Q: What does SCAN give for a freestanding sheet of BiGe$_2$SbS$_5$ (with the lattice vectors of InGe$_2$SbS$_5$) (remark: doubtful)?
A: The VBM depth below vacuum is 5.54 eV.

Q: What does HSEsol give for a freestanding sheet of sodium tetrachlorobismuthate (NaBiCl$_4$)?
A: The VBM depth below vacuum is 8.23 eV.